Computed values

Within DFT-PBEsol, Na2BaSiSe4 (space group I-42m) is found to have a hole mass (harmonic mean over directions) of 0.962 m_e, an elastic constant C11 of 58.28 GPa, an elastic constant C12 of 17.11 GPa, an elastic constant C13 of 17.52 GPa and an elastic constant C33 of 46.45 GPa.